formula	space group	expt.	theory	remark	formation energy [eV/atom]
tetragonal SrMg₆In₂	P4/mmm	-	MS-B86bl	-	-0.16
LiScAuAl	F-43m	-	PBEsol	-	-0.68
Cd2ZnSeTe2	Cm	-	HSE06	-	-0.65
monoclinic Li₂Y₂IBr₇	Cm	-	rev-vdW-DF2	-	-1.98
monoclinic Nb₂VO₆	C2/m	-	PBEsol	-	-2.47
tetragonal TiTaSb	I4/mmm	-	LDA	doubtful: it includes the strain energy of another functional's geometry	-0.35
Ca2Pd2Ga	C2/c	-	MACE-MPA-0 (machine-learned potential)	-	-0.78
tetragonal YNi₄Sn₆	I-42m	-	PBEsol	-	-0.35
SrYCuSeTe2	Cmcm	-	vdW-DF3-opt2	doubtful: it includes the strain energy of another functional's geometry	-1.35
orthorhombic BaTeSe	Imm2	-	r2SCAN	-	-1.49
tetragonal In₂Al₃Sb₅	I-4m2	-	PET-MAD-S 1.6 (machine-learned potential)	-	-0.24
tetragonal CaPt₂AlSi	P4/nmm	-	optB86b-vdW	doubtful: it includes the strain energy of another functional's geometry	-1.01
tetragonal Pt₁₂Ni₃Cu	P4/mmm	-	PBEsol	-	-0.07
orthorhombic ScFeCo₂Sb₂	Pmn2₁	-	r2SCAN	-	-0.33
cubic nickel diantimonide	Pa-3	NiSb2 (ε, Pnnm): formation enthalpy -74.1 kJ/mol	r2SCAN+rVV10	-	-0.17
monoclinic Pd₃Se₄	C2/m	-	HSE06	doubtful: it includes the strain energy of another functional's geometry	-0.32
Sn5Te7	P-3m1	-	HSE06	doubtful: it includes the strain energy of another functional's geometry	-0.20
monoclinic AuGaS₂	Cc	-	r2SCAN+D3(BJ)-ATM+SOC	doubtful: it includes the strain energy of another functional's geometry	-0.55
orthorhombic Nb₂VRu₆Zn₃	Immm	-	r2SCAN-L	doubtful: it includes the strain energy of another functional's geometry	-0.27
SrAgVTe3	P21/m	-	r2SCAN	doubtful: it includes the strain energy of another functional's geometry	-0.85
orthorhombic Eu₂CuAu₃Ge₄	C222	-	SevenNet-l3i5 (machine-learned potential)	-	-0.49
BaSb2AlGaO7	R3	-	MS2	doubtful: it includes the strain energy of another functional's geometry	-2.26
tetragonal Ca₂Ir₄ZnGa₃	P-4m2	-	PBEsol	-	-0.47
HfTiPt2Se8	C2	-	PET-OMAD-S+D3(BJ) (machine-learned potential)	-	-0.73